{"formula": "Cu2GaAlTe4", "sg": "I-4", "xc": "LAK", "remark": "doubtful: it includes the strain energy of another functional's geometry", "ΔE_f [eV/atom]": -0.40}